First-principles data

1. CaPdSn4 [Cmcm]: r2SCAN meta-GGA heat of formation -0.37 eV per atom
2. Pb2SnS2Te [I4/mmm]: PET-MAD-S 1.6 (machine-learned potential) heat of formation -0.52 eV per atom
3. C8H10S4 [P2_1]: r2SCAN+D3(BJ)-ATM heat of formation -0.07 eV per atom
4. NiPt7Sn [Imm2]: MACE-MPA-0 (machine-learned potential) heat of formation -0.16 eV per atom
5. MoPt3S8 [C2/m]: SevenNet-0 (machine-learned potential) (remark: not the ground state; doubtful: it includes the strain energy of another functional's geometry) heat of formation -0.38 eV per atom
6. NbVAu8Ag2 [P4/mmm]: DFT (PBEsol) heat of formation -0.07 eV per atom
7. HfTi5C4 [P3m1]: MACE-MPA-0 (machine-learned potential) heat of formation -0.71 eV per atom
8. YRh2Zn3 [P6/mmm]: vdW-DF-cx heat of formation -0.56 eV per atom